First-principles data

compound & space group & system & theory & remark & result \\
\hline
tetragonal TiMg3SrN4 & No. 88 & vanadium at the Mg position, crystallographic site 16f, atomic coordinates (0.02, 0.41, 0.06) & DFT-HSE06 & - & transition level above valence band (0/-1) 3.20 eV; transition level below conduction band (0/-1) 0.39 eV \\
Na2S2O3 & P21/c & interstitial H & r²SCAN with HSE06 band edges & - & transition level above valence band (0/-1) 3.29 eV; transition level below conduction band (0/-1) 2.40 eV \\
rhombohedral CaZnC2O6 & No. 148 & F_O & DFT-HSE06 & further charges may be stable & transition level above valence band (+1/-1) 3.98 eV; transition level below conduction band (+1/-1) 2.20 eV \\
Y3Ga5O12 & Ia-3d & Mg on Y's site & r²SCAN with HSE06 band edges & further charges may be stable & transition level above valence band (0/-1) 1.45 eV; transition level below conduction band (0/-1) 3.90 eV \\
orthorhombic Y3O4Br & No. 63 & C_O, crystallographic site 8f, atomic coordinates (0, 0.27, 0.09) & r²SCAN with HSE06 band edges & further charges may be stable & transition level above valence band (+1/0) 3.24 eV; transition level below conduction band (+1/0) 2.53 eV; transition level above valence band (0/-1) 3.41 eV; transition level below conduction band (0/-1) 2.37 eV; transition level above valence band (-1/-2) 4.18 eV; transition level below conduction band (-1/-2) 1.60 eV \\
C3H12NNaO8P2 & P-1 & F on O's site, site 2i at 0.36 0.3 0.97 & r²SCAN+rVV10 with HSE06 band edges & - & transition level above valence band (+1/-1) 3.23 eV; transition level below conduction band (+1/-1) 3.44 eV \\
tetragonal Hg2GeSiAs4 & No. 82 & Li_Hg, Wyckoff site 2c, atomic coordinates 0, 0.5, 0.25 & r²SCAN+rVV10 with HSE06 band edges & - & transition level above valence band (0/-1) 0.04 eV; transition level below conduction band (0/-1) 0.05 eV \\
Rb2GeS3 & C2/m & N on S's site, site 4g at 0 0.26 0 & r²SCAN+rVV10 with HSE06 band edges & - & transition level above valence band (+2/+1) 0.11 eV; transition level below conduction band (+2/+1) 3.28 eV; transition level above valence band (+1/0) 0.23 eV; transition level below conduction band (+1/0) 3.17 eV; transition level above valence band (0/-1) 1.68 eV; transition level below conduction band (0/-1) 1.71 eV \\
Ba3Zr2O7 & I4/mmm & Nb on Zr's site & DD-RSH-CAM & further charges may be stable & transition level above valence band (+1/0) 4.41 eV; transition level below conduction band (+1/0) 1.52 eV; transition level above valence band (0/-1) 5.31 eV; transition level below conduction band (0/-1) 0.62 eV \\
monoclinic GaCuTeSe & No. 9 & N_Se & DFT-HSE06 & - & transition level above valence band (0/-1) 0.04 eV; transition level below conduction band (0/-1) 1.32 eV \\
orthorhombic PrBO3 & No. 62 & Pr_i & DFT-HSE06 & 4f levels left out & transition level above valence band (+3/+2) 3.89 eV; transition level below conduction band (+3/+2) 2.46 eV; transition level above valence band (+2/+1) 4.64 eV; transition level below conduction band (+2/+1) 1.71 eV; transition level above valence band (+1/0) 4.81 eV; transition level below conduction band (+1/0) 1.54 eV \\
InAlN2 & Pna21 & Sn on In's site & DFT-HSE06 & - & transition level above valence band (+1/0) 2.75 eV; transition level below conduction band (+1/0) 0.03 eV \\
monoclinic ScSbSe3 & No. 11 & N_Se, at (0.78, 0.25, 0.51) on a 2e lattice site & r²SCAN+rVV10 with HSE06 band edges & - & transition level above valence band (0/-1) 0.03 eV; transition level below conduction band (0/-1) 1.10 eV \\
4H-SiC & P63mc & interstitial Mn & r²SCAN with HSE06 band edges & further charges may be stable & transition level above valence band (+2/+1) 0.99 eV; transition level below conduction band (+2/+1) 2.15 eV; transition level above valence band (+1/0) 2.49 eV; transition level below conduction band (+1/0) 0.65 eV; transition level above valence band (0/-1) 2.60 eV; transition level below conduction band (0/-1) 0.54 eV \\
orthorhombic BeSiAsP & No. 24 & V_As & r²SCAN with HSE06 band edges & - & transition level above valence band (+1/0) 0.84 eV; transition level below conduction band (+1/0) 0.68 eV; transition level above valence band (0/-1) 1.42 eV; transition level below conduction band (0/-1) 0.11 eV \\
monoclinic Zn3Se2S & No. 9 & H_i & DFT-HSE06 & - & transition level above valence band (+1/-1) 1.85 eV; transition level below conduction band (+1/-1) 0.82 eV \\